1. Ru (0001), bare, reaction [C5H7O2]* + RuCpEt(CO)2 → [C5H7O2]Ru(C5H5)Et(CO)* + CO (RuCpEt(CO)2 = dicarbonyl(cyclopentadienyl)(ethyl)ruthenium) at a full inhibitor layer of acetylacetone (enol) (bound by Hacac → C5H7O2* + ½ H2; 2.5 per nm²), less one molecule per cell,, surface cell area 1.57 nm², p = 10 Pa: transition-state theory on rev-vdW-DF2//r²SCAN+rVV10 (remark: not checked against measurements; from a constrained structure, not a true saddle; with estimated vibrations) log10 of the rate constant of the reaction from the adsorbed state in s⁻¹ (250 °C) 0.1